DFT results

formula & space group & system & theory & remark & result \\
\hline
diamond (C) & - & Pt$_{C}$, charge -2, spin 1, about C3v symmetry, nucleus: C with 4 C at 1.48 to 1.56 Å and 1 Pt at 2.52 Å, 2.52 Å from the atom with the most spin, mean of 3 alike & HSE & the ground state is unsure & isotropic ¹³C hyperfine coupling a 7.25 MHz; axial ¹³C hyperfine coupling b (A∥ = a + 2b) 0.58 MHz; net spin on the atom (in its Voronoi cell) 0.021 electrons; net s spin on the atom (in its PAW sphere) 0.002 electrons; net p spin on the atom (in its PAW sphere) 0.002 electrons \\
3C-SiC & F-43m, No. 216 & Zn$_{Si}$, 3C polytype, charge +1, spin 3/2, about Td symmetry, nucleus: C with 4 Si at 1.88 to 1.89 Å, 6.02 Å from the atom with the most spin, mean of 12 alike & r²SCAN on HSE06 geometries & in a test radical the isotropic part was over 25% off the all-electron value & isotropic ¹³C hyperfine coupling a 0.81 MHz; axial ¹³C hyperfine coupling b (A∥ = a + 2b) 0.52 MHz \\
h-BN & - & C$_{B}$–Al$_{B}$, at the measured lattice, charge 0, spin 1/2, about C1 symmetry, nucleus: C with 3 N at 1.37 to 1.43 Å, part of the defect and with the most spin & DD-PBE0 on HSE06 geometries & - & isotropic ¹³C hyperfine coupling a 131 MHz; axial ¹³C hyperfine coupling b (A∥ = a + 2b) 65.0 MHz; net spin on the atom (in its Voronoi cell) 0.540 electrons \\